Calculated properties

formula, space group, functional, result
copper(I) orthovanadate, C2/c, r2SCAN meta-GGA, clamped-ion dielectric constant ε∞ for polaron modeling 9.75; static dielectric constant ε0 in the Fröhlich polaron model 14.9; mode-averaged longitudinal polar-optical phonon energy 36 meV
Lu5Bi3S12, P21/m, perturbation theory for the dielectric response (r2SCAN), clamped-ion dielectric constant ε∞ for polaron modeling 7.16
K2Ag(HF2)I2, C2221, perturbation theory for the dielectric response (r2SCAN), clamped-ion dielectric constant ε∞ for polaron modeling 3.17
alpha-selenious anhydride, -, perturbation theory for the dielectric response (r2SCAN), clamped-ion dielectric constant ε∞ for polaron modeling 3.92